Simulation summary

YInS2 (R-3m) / r2SCAN+rVV10 (remark: the crystal is unstable) / energy to give off solid S 0.89 eV per S atom
Hf₃K₄S₁₀Sn₂ (P1̄) / r2SCAN+rVV10 (remark: the crystal is unstable) / energy to give off solid S 0.98 eV per S atom